{"compound": "Co(0001)/ScN(001) interface", "method": "r2SCAN+rVV10", "film–substrate separation [angstrom]": 2.25}
{"compound": "Re(0001) contact to single-layer GeSe", "method": "r2SCAN+rVV10", "remark": "the sheet didn't stay whole", "unrelaxed interfacial cleavage energy [J m⁻²]": 2.447, "vertical separation d_z at the interface [angstrom]": 2.351, "contact work function [eV]": 5.038, "vacuum level shift on adding the 2D layer [eV]": -0.650}
{"compound": "Sn(100)/Pt2Si(101) interface", "method": "r2SCAN+rVV10", "remark": "this method failed its lab check", "work of separation [J m⁻²]": 1.93, "work of adhesion (lesser of the work of separation and twice the metal surface energy) [J m⁻²]": 1.19, "contact angle θ [°]": 0}
{"compound": "amorphous B2Hf2O7 on GaN", "method": "r²SCAN", "remark": "a learned potential made the glass", "dielectric film density [g/cm³]": 5.603, "insulator ε_∞": 3.046}
{"compound": "GaAs(110) covered by cubic GaN(110)", "measured": "the interface of GaAs with GaN (cubic): valence band offset = 1.84 eV (GaAs's edge is the higher, XPS), conduction band offset = 0.9 eV (GaN's edge is the higher, film, approximate, from thermionic fit to SIS diode data, temperature-dependent I-V)", "method": "r2SCAN+rVV10 with HSE06 band edges", "remark": "this method missed its lab check", "band offset VBM(GaN) − VBM(GaAs) [eV]": -1.76, "band offset CBM(GaN) − CBM(GaAs) [eV]": -0.06}
{"compound": "amorphous Ga0.8Zn0.2O1.4 on GaN", "method": "r2SCAN with hybrid band edges", "remark": "a learned potential made the glass; this method failed a lab check: barrier for electrons", "conduction band offset (CBO, Ga0.8Zn0.2O1.4 minus GaN) [eV]": 0.16}
{"compound": "C in place of Ge at the interface of NiGe(101) on Ge(111)", "system": "1.79×10¹⁴ per cm²", "method": "r²SCAN", "remark": "another sort of site lies lower; the Fermi level reaches a band edge; a lone dopant may differ; an idealized interface; this method failed its lab check", "n-type Schottky barrier height [eV]": 0.35, "Schottky barrier height for holes [eV]": 0.01}
{"compound": "Pnma SrCaSi(100) on F-43m BP(110)", "method": "r2SCAN+rVV10", "work of separation [J m⁻²]": 0.99, "minimum distance across the interface d_min [angstrom]": 2.89, "interface dipole (ID) [eV]": -2.63}
{"compound": "Co2MnSi(110) deposited on Bi2Al4O9(010)", "method": "r2SCAN+rVV10 with HSE06 band edges", "remark": "this method failed a lab check: a barrier's change between two metals on one substrate", "Schottky barrier height for electrons [eV]": 1.00, "Schottky barrier height for holes [eV]": 2.86}
{"compound": "Ho0.9Ti0.1O1.55/Ge gate stack", "method": "r2SCAN with hybrid band edges", "remark": "a learned potential made the glass; this method failed its lab check; 4f levels left out", "conduction band offset (CBO, Ho0.9Ti0.1O1.55 minus Ge) [eV]": 2.555, "valence band offset (VBO, barrier for holes from Ge into Ho0.9Ti0.1O1.55) [eV]": 2.584}
{"compound": "ZrN(100) deposited on Sc2O3(100)", "method": "r2SCAN+rVV10 with HSE06 band edges", "remark": "this method failed a lab check: a barrier's change between two metals on one substrate", "Schottky barrier height for electrons [eV]": 1.42, "Schottky barrier height for holes [eV]": 4.26}
{"compound": "P4/mmm MnGa(001) on Imma Zn2SnO4(001) [spinel (100)]", "method": "r2SCAN+rVV10", "remark": "this method failed a lab check: work of separation", "work of separation [J m⁻²]": 2.02}
{"compound": "β-Al0.5In0.25Ga1.25O3/β-Al0.5Ga1.5O3 interface, pseudomorphic on β-Ga2O3(001)", "method": "a dielectric-dependent hybrid+SOC", "band offset CBM(β-Al0.5Ga1.5O3) − CBM(β-Al0.5In0.25Ga1.25O3) [eV]": 0.204, "computed band gap E_g of β-Al0.5In0.25Ga1.25O3 [eV]": 5.159, "computed band gap E_g of β-Al0.5Ga1.5O3 [eV]": 5.391}
{"compound": "P-3m1 Ge2Sb2Te5(0001) on P63mc BeO(11-20)", "method": "r2SCAN+rVV10 with HSE06 band edges", "band offset VBM(Ge2Sb2Te5) − VBM(BeO) [eV]": 3.86, "band offset CBM(Ge2Sb2Te5) − CBM(BeO) [eV]": -5.40}
{"compound": "film of Y3Si5 on AlGaSb2(110)", "method": "r2SCAN with HSE06 band edges", "remark": "this method failed a lab check: a barrier's change between two contacts on one III–V crystal; this method failed a lab check: a barrier's change between two nitrides or other such compounds on Si or Ge", "Schottky barrier height for electrons [eV]": 0.58, "Schottky barrier height for holes [eV]": 0.27}
{"compound": "BiMg on amorphous HfO2", "method": "r2SCAN with HSE06 band edges", "remark": "a learned potential made the glass; doubtful", "Schottky barrier height for holes [eV]": 4.465}